r²SCAN run on ZrTaRu₂Si₂ (Pm) finished: E_f = -0.8 eV per atom
r²SCAN+U run on YNiF₆ (P1̄) finished: Curie-Weiss temperature θ_CW = 0.43 K
HSE06 run on Rb₃SnBr₆ (R3̄) finished: calculated direct gap E_g^dir = 1.27 eV, calculated band gap with SOC = 1.05 eV, calculated minimum direct band gap with spin-orbit coupling = 1.26 eV
r²SCAN+rVV10 run on Rb₂NdPuTe₄ (P2/m) finished: electron effective mass m_e* along the b direction = 6.0 m_e, electron effective mass at 7° from the normal to the bc plane = 41 m_e
r²SCAN+rVV10 run on Cs₅TlBr₆ (C2/m) finished: E_f = -1.8 eV per atom
r²SCAN shifted to the HSE06 gap run on LaNdCu₂O₄ (P3̄m1) (remark: 4f levels left out) finished: energy at which direct absorption first reaches 1 per micrometre = 3.89 eV, calculated onset energy in excess of the band gap E_g = 0.11 eV, energy at which direct absorption first reaches 10 per micrometre = 4.06 eV, direct absorption coefficient at 589 nm = 0.00 per μm, ideal solar conversion efficiency of a 0.5 micron thick PV cell without phonon-assisted absorption = 0.1 %
r²SCAN+U run on Mn₂Cm₃Sb₃O₁₄ (R3̄m) finished: EFG V_zz (Sb) = -14.4 ×10²¹ V/m², Sb quadrupolar asymmetry parameter η_Q = 0.09, magnitude of the Sb quadrupole coupling constant = 189 MHz, highest zero-field quadrupole resonance frequency of the Sb nuclei = 56.7 MHz
r²SCAN+rVV10 run on Tl₂TcCl₆ (Fm3̄m) finished: elastic stiffness C11 = 35.0 GPa, elastic stiffness C12 = 19.3 GPa, elastic stiffness C44 = 14.6 GPa